Computed values

Calculations on a nearest-neighbor Ge_Y–Al_Y pair in cubic Y2O3 (net charge +1, on 6-fold Y (Y–O distance 2.28 Å) and 6-fold Y (Y–O distances 2.25 to 2.33 Å) sites) with r2SCAN (remark: such values missed their lab check, which had only other elements) yield an initial-state ΔEB(Y 3d), defective minus perfect crystal, for a single atom 5.2 Å from the defect centre (lower signed value of 2 site types there) of 0.17 eV and an initial-state Y 3d core-level binding energy shift relative to the pristine crystal for an atom 5.2 Å from the defect center (higher value of 2 inequivalent site types at that distance) of 0.57 eV.